formula & symmetry & system & functional & remark & result \\
\hline
2H-AlN & - & C–vacancy complex (CN–VAl), total magnetic moment 1 μB for q = +1 and 0 μB for q = 0, metastable configuration at q = +1 & HSE06 + one-dimensional multiphonon theory & it has rearranged away from the named sites; one charge is never the lowest (negative U); the same atoms are lower as another defect; from an extrapolated curve; such values missed their lab check badly, and real capture can be far faster & σp (direct multiphonon, 300 K, q = 0) 3.3e-20 cm²; σp (direct multiphonon, 150 K, q = 0) 3e-20 cm²; σp (direct multiphonon, 450 K, q = 0) 5.4e-20 cm²; hole capture coefficient Cp at 300 K by direct multiphonon capture, initial charge state 0 3e-13 cm³/s; Ea of the hole-capture cross-section σp(T) around 300 K (initial charge state q = 0) 0.02 eV \\
diamond (C) & - & interstitial B atom (Bᵢ), total magnetic moment 0 μB for q = -1 and 1 μB for q = -2, metastable configuration at q = -1 & HSE06 + one-dimensional multiphonon theory & the same atoms are lower as another defect; such values missed their lab check badly, and real capture can be far faster & direct multiphonon-emission cross section for conduction-band electron capture at 300 K, q = -1 1.9e-18 cm²; direct multiphonon-emission cross section for conduction-band electron capture at 150 K, q = -1 2.3e-19 cm²; direct multiphonon-emission cross section for conduction-band electron capture at 450 K, q = -1 4.8e-18 cm²; direct multiphonon rate coefficient for electron capture at T = 300 K into the defect with initial charge q = -1 3.2e-11 cm³/s; thermal activation energy of σn near 300 K, electron capture at q = -1 0.07 eV \\
β-Si₃N₄ & - & Al–H complex (Al(Si)–Hᵢ), total magnetic moment 0 μB for q = 0 and 1 μB for q = -1, metastable configuration at q = -1 & HSE06 + one-dimensional multiphonon theory & one charge is never the lowest (negative U); from an extrapolated curve; such values missed their lab check badly, and real capture can be far faster & direct multiphonon-emission cross section for conduction-band electron capture at 300 K, q = 0 3.3e-19 cm²; direct multiphonon-emission cross section for conduction-band electron capture at 150 K, q = 0 2.1e-21 cm²; direct multiphonon-emission cross section for conduction-band electron capture at 450 K, q = 0 4.6e-18 cm²; direct multiphonon rate coefficient for electron capture at T = 300 K into the defect with initial charge q = 0 4.6e-12 cm³/s; thermal activation energy of σn near 300 K, electron capture at q = 0 0.19 eV \\
monoclinic HfO₂ & - & C–Sn complex (CO–SnHf), O site with 3 Hf ligands, mean bond length 2.08 Å, net spin moment 2 μB when the charge is 0 and 1 μB when it is -1, metastable geometry at charge -1 & r2SCAN + one-dimensional multiphonon theory with HSE06 coupling & one charge is never the lowest (negative U); the spin is unsure; the host also self-traps holes; other routes probably dominate; such values missed their lab check badly, and real capture can be far faster & σp (direct multiphonon, 300 K, q = -1) 3.3e-20 cm² \\
rutile TiO₂ & - & O monovacancy (VO), μ_tot(q = +2) = 0 μB, μ_tot(q = +1) = 1 μB & HISS + one-dimensional multiphonon theory with HSE06 coupling & depends on the cell's size; from an extrapolated curve; other routes probably dominate; such values missed their lab check badly, and real capture can be far faster & direct multiphonon-emission cross section for conduction-band electron capture at 300 K, q = +2 1.6e-15 cm² \\
4H-SiC & P6₃mc, No. 186 & Ge–Mg complex (GeSi–MgSi), hk configuration on Si sites, total magnetic moment 1 μ_B for q = -1 and 0 μ_B for q = -2 & HISS + one-dimensional multiphonon theory with HSE06 coupling & the pair isn't bound at some charges; from an extrapolated curve; other routes probably dominate; such values missed their lab check badly, and real capture can be far faster & σp (direct multiphonon, 300 K, q = -2) 9.2e-17 cm² \\
monoclinic Ga₂O₃ & - & Ga-site Na (NaGa), at the Ga site with 6 O neighbors (average distance 2.00 Å), spin moment 2 μB in the +2 charge state and 1 μB in the +1 charge state & HISS + one-dimensional multiphonon theory with HSE06 coupling & the host also self-traps holes; the repulsion is overstated; such values missed their lab check badly, and real capture can be far faster & σp (direct multiphonon, 300 K, q = +1) 4.4e-20 cm² \\
wurtzite GaN & - & P–Ga complex (P(N)–Gaᵢ), total magnetic moment 0 μB for q = +3 and 1 μB for q = +2, metastable configuration at q = +2 & r2SCAN + one-dimensional multiphonon theory with HSE06 coupling & one charge is never the lowest (negative U); from an extrapolated curve; near or past the s-wave limit, so it only shows fast capture; depends on where the coupling is taken; such values missed their lab check badly, and real capture can be far faster & direct multiphonon-emission cross section for conduction-band electron capture at 300 K, q = +3 2.2e-12 cm² \\
c-In₂O₃ & - & In-site Au (AuIn), In site with 6 O ligands, mean bond length 2.18 Å, net spin moment 1 μB when the charge is +1 and 0 μB when it is 0, metastable geometry at charge 0 & DD-r2SCAN + one-dimensional multiphonon theory with HSE06 coupling & one charge is never the lowest (negative U); the host also self-traps holes; from an extrapolated curve; such values missed their lab check badly, and real capture can be far faster & σp (direct multiphonon, 300 K, q = 0) 6.6e-18 cm² \\
hexagonal GeO₂ & - & interstitial H atom (Hᵢ), μ_tot(q = +1) = 0 μB, μ_tot(q = 0) = 1 μB & DD-r2SCAN + one-dimensional multiphonon theory with HSE06 coupling & one charge is never the lowest (negative U); from an extrapolated curve; other routes probably dominate; near or past the s-wave limit, so it only shows fast capture; such values missed their lab check badly, and real capture can be far faster & direct multiphonon-emission cross section for conduction-band electron capture at 300 K, q = +1 1.6e-13 cm² \\
hexagonal La₂O₃ & P3̄m1, No. 164 & La-site Cr (CrLa), μ_tot(q = +1) = 2 μB, μ_tot(q = 0) = 3 μB & HISS + one-dimensional multiphonon theory with HSE06 coupling & the host also self-traps holes; such values missed their lab check badly, and real capture can be far faster & σp (direct multiphonon, 300 K, q = 0) 5.2e-19 cm² \\
alpha-Ge & - & As–P complex (AsGe–PGe), total magnetic moment 1 μB for q = +1 and 0 μB for q = 0, metastable configuration at q = 0 & DD-r2SCAN + one-dimensional multiphonon theory with HSE06 coupling & the pair isn't bound at some charges; from an extrapolated curve; other routes probably dominate; such values missed their lab check badly, and real capture can be far faster & direct multiphonon-emission cross section for conduction-band electron capture at 300 K, q = +1 4.1e-15 cm² \\
rhombohedral LaAlO3 & R-3c & N on O's site, net spin 0 μB at charge +3 and 1 μB at charge +2, in a metastable form at charge +2 & DD-r2SCAN + one-dimensional multiphonon theory with HSE06 coupling & it has rearranged away from the named sites; one charge is never the lowest (negative U); from an extrapolated curve; near or past the s-wave limit, so it only shows fast capture; such values missed their lab check badly, and real capture can be far faster & direct multiphonon-emission cross section for conduction-band electron capture at 300 K, q = +3 5.2e-13 cm² \\
tetragonal TiSrO₃ & - & Ti-site Cu (CuTi), μ_tot(q = +2) = 1 μB, μ_tot(q = +1) = 0 μB & HISS + one-dimensional multiphonon theory with HSE06 coupling & a lower electronic state was found; the carrier changes its orbital on the way; depends on the cell's size; may include a distortion of the host itself; other routes probably dominate; such values missed their lab check badly, and real capture can be far faster & direct multiphonon-emission cross section for conduction-band electron capture at 300 K, q = +2 2.6e-20 cm² \\
ZB GaAs & - & Ga-site Ir (IrGa), μ_tot(q = 0) = 2 μB, μ_tot(q = -1) = 3 μB & r2SCAN + one-dimensional multiphonon theory with HSE06 coupling & the spin is unsure; the carrier changes its orbital on the way; other routes probably dominate; such values missed their lab check badly, and real capture can be far faster & direct multiphonon-emission cross section for conduction-band electron capture at 300 K, q = 0 2e-16 cm² \\
Si₂N₂O & Cmc2₁, No. 36 & Si-site Sb (SbSi), μ_tot(q = 0) = 1 μB, μ_tot(q = -1) = 0 μB & HISS + one-dimensional multiphonon theory with HSE06 coupling & such values missed their lab check badly, and real capture can be far faster & direct multiphonon-emission cross section for conduction-band electron capture at 300 K, q = 0 1.5e-22 cm² \\